the gas-phase reaction SnMe3(OH) → SnMe2(OH) + Me was studied in r²SCAN-D4//PBE0-D3(BJ), where its DH_298 (bond dissociation enthalpy) equals 258.2 kJ/mol.
Within RPBE//rev-vdW-DF2, Mo(110) with adsorbed CHCHCHCHCHCC (remark: the same calculation in rev-vdW-DF2 missed its lab check) is found to have a formation energy referenced to gas-phase CH4 and H2 of 7.46 eV.
Within scalar-relativistic r²SCAN, a pair of neutral Ti and Kr atoms in vacuum (energetically lowest electronic state obtained) is found to have a HOMO eigenvalue at an interatomic distance of 2 Å of -2.53 eV, a HOMO eigenvalue at an interatomic distance of 2.2 Å of -2.52 eV, a HOMO eigenvalue at an interatomic distance of 2.4 Å of -2.56 eV, a HOMO eigenvalue at an interatomic distance of 2.6 Å of -2.60 eV, a HOMO eigenvalue at an interatomic distance of 2.8 Å of -2.65 eV and a HOMO eigenvalue at an interatomic distance of 3 Å of -2.69 eV.
Within r²SCAN + spin-orbit coupling, Au2ScAl (Fm-3m) (r2SCAN-relaxed structure) is found to have a ρ₀ × λ, isotropic constant electron mean free path of 10.8 ×10⁻¹⁶ Ω m².
Within LAK with a full core hole on r²SCAN geometries, an O atom (neighbours Ga at 1.86 Å (which has 4 O), Zn at 2.09 Å (3 O), In at 2.12 Å (6 O), Zn at 2.13 Å (4 O); 3.5 Å from the defect) at an O vacancy (charge 0; the missing O was bonded to 3 In and 1 Zn; nearest metals In at 1.8 Å, Zn at 1.8 Å, In at 2.2 Å, In at 2.9 Å and Zn at 3.7 Å) in amorphous In-Ga-Zn oxide (In:Ga:Zn = 1:1:2) (remark: such values missed their lab check; a learned potential made the glass) is found to have a change in oxygen K-edge X-ray absorption onset energy from that of the same atom without the defect of 0.16 eV and a ΔE_centroid (O K-edge XAS, relative to the same atom without the defect) of 0.05 eV.
Within one-shot HSE06 on r²SCAN+rVV10 orbitals and geometries, a substrate-free HfO2 film with a thickness of 6 cation layers, cut parallel to the (011) plane of the polar Pca21 crystal (bulk polarization along c, pristine surfaces) (remark: not checked against measurements) is found to have an E_rel of the parent crystal (reference: bulk monoclinic P21/c) of 71.9 meV per cation.
a pair of neutral B and Hf atoms in vacuum (lowest electronic state found, classical scattering, repulsive part of the potential, Hf projectile on a stationary B target, lab-frame energy) was studied in scalar-relativistic r²SCAN (remark: not checked against measurements), where its nuclear stopping cross section at 1751 eV equals 466 eV Å², its nuclear stopping cross section at 5253 eV equals 820 eV Å², its nuclear stopping cross section at 17512 eV equals 1310 eV Å² and its nuclear stopping cross section at 52535 eV equals 1800 eV Å².
Within r²SCAN+rVV10, a Si dangling bond (backed by two Si and one Ge, a centre of the Pb family) near the interface of SiO2 on biaxially strained Si0.75Ge0.25(001) (in-plane lattice constant of Si) (0.9 Å into the Si0.75Ge0.25 from interface 1, total charge 0, reaction: Si-H + H2O → Si-OH + H2) (remark: one path at one site in one model; an end point may not be fully relaxed; the reactants have a lower arrangement; not checked against measurements) is found to have a reactant-state energy measured from the neutral passivated site and a gas-phase H2O molecule at infinite separation of -0.22 eV.
Within rev-vdW-DF2//PBE0-D3(BJ), the gas-phase reaction Al(N(CH3)2)I2 → Al(N(CH3)2)I + I (remark: not checked against measurements) is found to have a ΔH_rxn at 298 K of 319.1 kJ/mol.
Within r²SCAN molecular dynamics, one impact of a neutral 25 eV Ar atom on initially bare Si(100), with buckled dimers (p(2×2)), after adding 13.5 F per nm² (incident along the normal, on a line that passes 1.99 Å from F 0.9 Å above the top and 1.23 Å from F 0.2 Å below the top, slab at 0 K) (remark: one trajectory, not a mean) is found to have a final KE of the retained atoms (t = 336 fs) of 6.36 eV, a final ΔE_pot (t = 336 fs) of 11.43 eV and an energy lost to the surrounding solid (modeled as damping) by the end of the simulation at 336 fs of 4.86 eV.
Within ωB97M-V/C-PCM//B3LYP-D4, OH⁻-mediated In–N bond scission in the InN model cluster In(OH)2(H2O)-NHIn(OH)2(H2O) in water (hydrolysis reaction, 3 additional explicit waters, etchant concentration 1 mol/L) (remark: this method missed its lab check; includes the metal's uptake of water; the metal may hold too few waters; forms with a further bridge, which can be much lower, were left out) is found to have a G(reactant complex) − G(separated reactants) at 25 °C of -65.0 kJ/mol, a Gibbs free energy of activation for In–N bond cleavage at 25 °C relative to the separated reactants of -14.3 kJ/mol and a Gibbs energy ΔG of the post-reactive complex relative to the reactants at infinite separation (25 °C) of -70.0 kJ/mol.
Cl at the asymmetric 52.2° grain boundary (3 -4 0)/(2 -11 10) (Σ75) in fcc Cu (lowest arrangement found, 2.09 solute atoms per nm²) was studied in DFT-r2SCAN (remark: the solute changed the boundary's structure), where its shortest Cl–Cu interatomic distance equals 2.30 Å, its mean net atomic charge of the Cl solutes from Bader analysis equals -0.60 e and its mean Voronoi volume V_Vor per Cl impurity atom equals 15.4 Å^3.
C substituting for O (CO) in ordered Hf0.5Zr0.5O2 (Pc) (ferroelectric orthorhombic phase with alternating (001) planes of Hf and Zr, q = -1, S = 1/2, at the O site neighboring 2 Hf and 2 Zr at 2.19 Å on average, near-C1 symmetry) was studied in PBEsol on HSE06 geometries (remark: this charge is never the stable one), where its spin population summed over all C atoms equals 0.61 electrons, its spin population summed over all Hf atoms equals 0.05 electrons, its spin population summed over all O atoms equals 0.24 electrons and its spin population summed over all Zr atoms equals 0.10 electrons.
Within DD-PBE0, a-InGaZnO (In:Ga:Zn = 2:2:1) with one O atom replaced by F (at an O site originally bonded to In at 2.12 Å, Zn at 2.13 Å, In at 2.19 Å, In at 2.25 Å, Fermi level at the conduction band minimum, against ½F2 and ½O2) (remark: a learned potential made the glass; not checked against measurements; one site in one model; includes a lasting rearrangement of the glass) is found to have an energy of formation for charge state -1 of 0.02 eV.
Within PBE0-D3(BJ), the gas-phase reaction B(NMe2)2(OiPr) → B(NMe2)(OiPr) + NMe2 is found to have a B-N bond length to the leaving ligand in the reactant of 1.433 Å, a total Wiberg-Mayer bond order to the dissociating ligand of 1.11, a relaxed bond stiffness (inverse compliance) of the bond being cleaved of 530 N/m, a net Bader charge on the leaving group in the reactant of -0.75 e and a vertical bond dissociation energy, electronic energy only of 473 kJ/mol.
Within r²SCAN+rVV10, TiI4 adsorbed on clean cubic TaN(100) (distorted) (adsorbed without dissociation, 0.65/nm²) (remark: this method missed its lab check; distant slab atoms move, so it may depend on the cell's size; the thin slab distorts; the surface is metastable, as it has a lower form) is found to have a ΔE_ads (negative means binding) of -5.43 eV.
A Si atom (bonded to 1 H at 1.49 Å, 1 O at 1.64 Å and 2 Si at 2.33 Å; 0.5 Å into the Si from the Si/SiO2 interface at the channel's lower face) in a stack of HfO2/SiO2 on Si(001) (model 2) was studied in PBEsol ΔSCF on HSE06 geometries (remark: atoms' shifts narrowly missed their lab check; one small model of the interface; the frozen core made Si's shifts 12% too large in test molecules), where its Si 2p BE shift (reference: mean Si⁰ peak position inside the Si layer) equals 0.85 eV, its initial-state Si 2p core-level shift with respect to the average line position in the Si interior equals 0.25 eV and its screening contribution to the Si 2p binding energy shift relative to the average in the interior of the Si layer equals 0.60 eV.
the gas-phase reaction Sr(dmae)2 → Sr(dmae) + dmae (dmae: 2-dimethylaminoethoxo) was studied in r²SCAN-D4//PBE0-D3(BJ) (remark: not checked against measurements), where its DH_298 (bond dissociation enthalpy) equals 388.8 kJ/mol.
The etch step H(g) → H (on its neighbour Si), with the surface's Ge-Si parted (the first reaction of H• near the Ge-Si dimer bond of (*Si)2(*SiF)GeF) on Si0.5Ge0.5(100)-2×1 capped with one F per dimer atom (site with one Si atom initially bonded to one F (1.59 Å) and three Ge (2.38, 2.39, 2.46 Å), 1.22 nm² surface cell) was studied in HSE06-D3(BJ)//r²SCAN+rVV10 with a ωB97M-V cluster correction (remark: not checked against measurements; its electronic state is in doubt; one random arrangement of the alloy), where its E(product) − E(separated reactants) equals -1.33 eV.
Within ωB97M-V//ωB97X-D3(BJ), gas-phase negative ion formation via e⁻ + PtOBr2 → PtBr2 + O⁻ (remark: not checked against measurements; a ground state's spin is unsure) is found to have a minimum energy thermochemically required for the reaction at 0 K of 0.92 eV.
gaseous CFCl2⁻ (singlet, anion of: dichlorofluoromethyl radical) was studied in ωB97X-D3(BJ), where its interatomic distance d(C-F) equals 1.380 Å, its distance from the carbon centre to a ligand chlorine atom equals 1.931 Å, its Cl-C-Cl bond angle equals 102 degrees and its Cl–C–F interatomic angle equals 101 degrees.
Within DFT-HSE06, interstitial Zn in 4H-SiC (P63mc) is found to have a minimum Zn–C interatomic distance in charge state +2 of 1.94 Å and a minimum Zn–C interatomic distance in charge state 0 of 1.86 Å.
Within scalar-relativistic LDA, an isolated pair of neutral O and Cd atoms (lowest electronic state found, classical scattering by the repulsive part of the potential, by centre-of-mass energy) (remark: not checked against measurements) is found to have a momentum-transfer cross section at 100 eV of 2.82 Å², a momentum-transfer cross section at 300 eV of 1.68 Å², a momentum-transfer cross section at 1000 eV of 0.853 Å² and a momentum-transfer cross section at 3000 eV of 0.390 Å².
A Si dangling bond (backed by three Si, a model of the Pb1 centre) with added O near the interface of SiO2 on (001)-oriented Si (distance from interface 2 into the Si: 0.7 Å) was studied in TASK (remark: one site in one model; shallow levels aren't counted; a lower structure may be missing; the passivant also bonds to other atoms; the defect moves or rebonds away from this site; a nearby site is lower), where its most stable defect charge state with the Fermi energy at the top of the silicon valence band equals 0.00 e and its charge state of lowest formation energy at the Si conduction band minimum equals -1 e.